First-principles data

* α′-FeCo, (110) surface plane, slab thickness = 7.9 Å: PBE density of states within about 0.2 eV of the Fermi level 0.669 states/eV per atom, spin polarisation near the Fermi level -58.58 %, largest spin moment on one atom 2.840 μB